Calculated properties

Formula; Space group; Theory; Remark; Excess enthalpy over a mechanical mixture of R-3c Na3CuO2 and R-3c Na3AgO2 [meV atom⁻¹]
Na6CuAgO4; R-3; PBEsol+U; doubtful: the cell and its end members may not have kept one structure; 3.319